Crystal, Symmetry, Functional, Result
C18H16MnN5O4, "P-1, No. 2", r2SCAN+rVV10, mean spins with what they induce (Mn) 4 μB
Ba2MnP2, "Ibam, No. 72", r2SCAN meta-GGA, mean spins with what they induce (Mn) 4.73 μB
MoOF, "C2/m, No. 12", r2SCAN meta-GGA, mean spins with what they induce (Mo) 2.92 μB
YCr(PO4)2, "P-3m1, No. 164", r2SCAN+U, mean spins with what they induce (Cr) 3 μB
Sr3Fe2O4Cl2, I4/mmm, r2SCAN meta-GGA, mean spins with what they induce (Fe) 3.93 μB
NaNd2RuO6, P21/c, r2SCAN meta-GGA, mean spins with what they induce (Ru) 3 μB
Cd2MnBr6, "P-31m, No. 162", r2SCAN+U+rVV10, mean spins with what they induce (Mn) 5 μB
RbCuMnS2, "I-4m2, No. 119", r2SCAN meta-GGA, mean spins with what they induce (Mn) 4.79 μB
Sc6IrO12, "R-3, No. 148", r2SCAN meta-GGA, mean spins with what they induce (Ir) 3 μB
ZrTiCo4, "F-43m, No. 216", r2SCAN meta-GGA, mean spins with what they induce (Co) 1.02 μB
Rb3CrF6, "Fm-3m, No. 225", r2SCAN+U, mean spins with what they induce (Cr) 3 μB
ZrCuSiAs-type LaMnAsO, -, r2SCAN meta-GGA, mean spins with what they induce (Mn) 4.6 μB